Computed values

MACE-MPA-0+D3(BJ) (machine-learned potential) predicts that a neutral O interstitial in CaPbTi2O6 (space group Amm2) (40-atom cell, from the pure elements) has a formation energy of 0.75 eV.

GGA-PBEsol gives NiV (space group P4/nmm, No. 129) a V/N of 11.6 Å^3/atom.

WC predicts that neutral phosphorus on the chromium site in CrPO5 (space group Cc, No. 9) (supercell size: 28 atoms) has a net magnetic moment of the simulation cell (spin only) of 3 Bohr magnetons and a maximum local spin moment of 1.007 Bohr magnetons.

HSE06 hybrid DFT gives antimony substituting for sulfur (next to 2 Te and 1 Zr) in a sheet of ZrTeS4 (site fraction 1/48) a net magnetic moment of the simulation cell (spin only) of 1 Bohr magnetons and a maximum local spin moment of 0.426 Bohr magnetons.

r2SCAN meta-GGA gives a neutral zinc-site vacancy (next to 10 Pt and 2 Zn) in Zn3Pt5 (space group Cmmm, No. 65) (supercell size: 32 atoms) a near-Fermi-level density of states (DOS, window half-width ≈ 0.4 eV) of 0.521 states/eV per atom.

rVV10 gives a 2D form of SnZr2Hf2S10 (space group C2/m, No. 12) (layer number N = 1) an EA of 5.67 eV.

r2SCAN meta-GGA gives Cd3STe2 (space group P3m1, No. 156) a unit-cell parameter a of 4.476 Å and a unit cell dimension c of 10.99 Å.

GGA-PBEsol predicts that AlTlPo2 (space group I4/mcm, No. 140) has a bulk modulus of 28 GPa.

HSE06 hybrid DFT gives the TiWO4(100) surface (space group P21212, No. 18) (9.3 Å thick film) a calculated minimum direct energy gap of 1.026 eV.

HSE06 hybrid DFT predicts that lithium substituting for copper (site 1 of 3) in gamma-copper(II) molybdate (site fraction 1/6) (remark: doubtful) has a maximum local spin moment of 0.760 Bohr magnetons.

SCAN+rVV10 gives the Mo3Ta4(100) surface (space group C2/m, No. 12) (10.1 Å thick film) a near-Fermi-level density of states (DOS, window half-width ≈ 0.2 eV) of 0.817 states/eV per atom.

GGA-PBEsol gives the Sn6AuPt2(10-10) surface (space group P-31m, No. 162) (11.5 Å thick film) a near-Fermi-level density of states (DOS, window half-width ≈ 0.2 eV) of 0.514 states/eV per atom.